- calcium aluminum hafnium oxide (CaAl2HfO6) [R32]: GGA-PBEsol cell volume per atom 10 Å^3/atom
- Al3GaCdZnO8 [R3m], +1.5% equibiaxial strain in (0001): GGA-PBEsol (remark: without LO-TO splitting) maximum zone-center phonon frequency (no LO-TO splitting) 771 cm⁻¹